First-principles data

compound; symmetry; system; theory; density of states within about 0.4 eV of the Fermi energy [states/eV per atom]
Pt3Cu4; R3; neutral Cu vacancy (site 1 of 2), 28-atom cell; r²SCAN+SOC; 0.678